DFT results

| Formula | Space group | Case | Functional | Result |
|---|---|---|---|---|
| Ga2TeSe | P-6m2 | - | PBE+D3(BJ) | elastic stiffness constant C44 10.10 GPa |
| Al2Sn | P-3m1 | - | PET-MAD-S 1.6 (machine-learned potential) | elastic stiffness constant C44 5.23 GPa; Hill-averaged Poisson ratio 0.453; polycrystalline longitudinal sound velocity 3.854 km s⁻¹; transverse acoustic velocity vT in polycrystalline form 1.126 km s⁻¹; Debye temperature ΘD from the average sound velocity 141.0 K |
| L12 TaCo3 | Pm-3m | - | PBEsol | elastic stiffness constant C44 191.8 GPa; Hill-averaged Poisson ratio 0.268; polycrystalline longitudinal sound velocity 6.079 km s⁻¹; transverse acoustic velocity vT in polycrystalline form 3.424 km s⁻¹; Debye temperature ΘD from the average sound velocity 501.8 K |
| HgZnS2 | P3m1 | - | Stillinger-Weber (force field) | elastic stiffness constant C44 22.93 GPa |
| AlGaInSb3 | P3m1 | - | SevenNet-l3i5 (machine-learned potential) | elastic stiffness constant C44 13.16 GPa |
| ScS | Fm-3m | constrained to the LaS lattice | PBE | elastic stiffness constant C44 18.35 GPa; Hill-averaged Poisson ratio 0.164 |
| InBa2AsO6 | P4/mmm | - | PET-OMat-S (machine-learned potential) | elastic stiffness constant C44 60.64 GPa |
| MoHfN2 | P-6m2 | - | PET-MAD-S 1.6 (machine-learned potential) | elastic stiffness constant C44 149.5 GPa; Hill-averaged Poisson ratio 0.231; polycrystalline longitudinal sound velocity 6.127 km s⁻¹; transverse acoustic velocity vT in polycrystalline form 3.622 km s⁻¹; Debye temperature ΘD from the average sound velocity 543.8 K |